LAK on r²SCAN geometries gives a Zn atom (neighbours O at 1.94, 1.95, 1.96 and 2.07 Å; nearest metal Ga at 2.63 Å; 4.95 Å from the defect) at an O vacancy holding one H (charge 0; as H on metal; the missing O was bonded to 2 In and 1 Ga; nearest metals Ga at 2.0 Å, In at 2.3 Å, In at 2.9 Å, Ga at 3.0 Å and In at 3.5 Å) in amorphous InGaZnO4 of low density (5.24 g/cm³) (remark: a learned potential made the glass; it may ionize in a larger cell; this form is never the stable one in HSE06) a s contribution to the local spin moment in the PAW sphere of 0.005 electrons, a p component of the local spin magnetization in the PAW sphere of 0.003 electrons and a l = 2 spin population in the atom's PAW augmentation sphere of 0.009 electrons.